DFT results

Compound & Space group & Case & Method & Remark & Result \\
\hline
diamond-cubic Ge & Fd-3m & vacancy of Ge next to interstitial F, at the measured lattice, charge -1, spin 1, about Cs symmetry, nucleus: Ge with 3 Ge at 2.47 to 2.53 Å, 3.36 Å from the atom with the most spin & DD-PBE0 on HSE06 geometries & the ground state is unsure; probably depends on the cell's size; the isotropic part lacks core polarization & ⁷³Ge Fermi contact hyperfine interaction -114 MHz; ⁷³Ge dipolar hyperfine constant T (A∥ = a_iso + 2T) -2.43 MHz \\
H interstitial in amorphous In-Sn-Zn-O (In:Sn:Zn = 3:1:2) & - & simulation cell of 145 atoms, sample ID 6 & DFT-r2SCAN & a learned potential made the glass; not checked against measurements; the RPA puts such levels lower in energy & conduction band minimum minus the (+1/-1) transition level from the lowest formation energy over sites in each charge state (only the hydride included for -1) -1.28 eV; energy of the conduction band minimum relative to the (+1/-1) transition level, between each charge state's most favourable site -1.09 eV \\